Calculated properties

barium monoferrite (BaFe2S4) (+2.4% equibiaxial strain in (001), other strain components zero) was studied in r2SCAN+rVV10, where its computed min. direct gap equals 1.555 eV.
La2O6ScY (P21/c, monoclinic) was studied in MACE-MPA-0 (machine-learned potential) (remark: without LO-TO splitting), where its top zone-centre optical mode equals 599 cm^-1.
AlMo6Pt (P-4m2, tetragonal) (+3% uniaxial deformation along [100], cell otherwise fixed) was studied in PBEsol, where its computed VBM–CBM gap equals 0.0 eV.
NbSi8TiV2 (Pmm2, orthorhombic) was studied in PBE, where its electronic density of states near the Fermi level (within about 0.4 eV) equals 0.537 states/eV per atom.
cubic cadmium(II) fluoride (lattice fixed to that of CaF2) was studied in HSE06, where its computed VBM–CBM gap equals 4.7 eV. Measurements on unstrained CdF2 (cubic fluorite, Fm-3m) find a band gap of 8.0 eV.
Within GFN1-xTB (tight binding), ordered GaP0.5As0.5 (Cm, monoclinic) is found to have a volume per atom of 23 Å³/atom.
Within PBEsol, Nb2Se5 (Pmmn) is found to have a bulk modulus K of 28 GPa.
Ba2Hf7Se16 (R-3, rhombohedral) was studied in LDA, where its harmonic mean of the directional hole effective masses equals 0.995 m_e.
Within CHGNet 0.3.0 (machine-learned potential), wurtzite copper(I) hydride (+2% equibiaxial strain in (10-10)) is found to have a ΔE vs. the undeformed cell of 1.124 meV per atom and a mean in-plane normal stress in the tension-positive convention of 1.110 GPa.
Se2SrTa (P-6m2, hexagonal) was studied in r2SCAN, where its volume per atom equals 27 Å³/atom.
Within HSE06, O8PPb3Ta (R3m, rhombohedral) is found to have a computed min. direct gap of 4.064 eV.
Within MS2, ordered Zr0.5Ti0.5Si0.5Ge0.5 (Pm, monoclinic) (remark: doubtful: it includes the strain energy of another functional's geometry) is found to have a formation energy per atom of -0.5 eV atom⁻¹.
C2MoSi (P3m1, trigonal) (+1.5% [0001] uniaxial strain) was studied in LDA, where its volume per atom equals 11 Å³/atom.
LaLuTe6 (Amm2, orthorhombic) (+1.2% [100] uniaxial strain) was studied in PBE+D3(BJ), where its lattice parameter a equals 4.359 Å, its unit-cell parameter b equals 4.285 Å, its c-axis length equals 25.51 Å, its mass per unit volume equals 7.525 g cm⁻³, its mean nearest-neighbor separation equals 3.107 Å and its smallest first-neighbour distance of lutetium equals 3.118 Å.
DyTh (Pm-3m, cubic) was studied in LDA+SOC (remark: not the ground state), where its electronic density of states near the Fermi level (within about 0.2 eV) equals 5.587 states/eV per atom, its avg. Fermi velocity v_F equals 0.985 10⁵ m/s and its largest local magnetic moment (spin contribution) equals 4.532 μ_B.
Within PBE+U+D3, AgCu3OS (R3m) is found to have a bulk modulus K of 61 GPa.